First-principles data

| Crystal | Symmetry | Method | Remark | Result |
|---|---|---|---|---|
| TaRuFeIn | F-43m | DFT-PBEsol | - | density of states within about 0.2 eV of the Fermi level 0.226 states/eV per atom; mean Fermi velocity 2.228 10⁵ m/s; shear modulus (Hill average) 109.0 GPa; Young's modulus (Hill average) 282.8 GPa; elastic constant C11 362.7 GPa; elastic constant C12 166.2 GPa |
| LuMn2Sn2 | I4/mmm | HISS | not the ground state | density of states within about 0.2 eV of the Fermi level 0.470 states/eV per atom; largest spin moment on one atom 4.527 μB |